| crystal | system | theory | mean atomic charge of Ga from Bader analysis [e] | mean atomic charge of In from Bader analysis [e] | mean atomic charge of N from Bader analysis [e] |
|---|---|---|---|---|---|
| GaN with 8.33% cation-site In doping in the layered-hexagonal (h-BN-type) phase, layers held planar | εxx = εyy = -2% referred to the wurtzite phase's (0001) plane, one SQS realization, Ga44In4N48 | r2SCAN+rVV10 | 1.66 | 1.65 | -1.66 |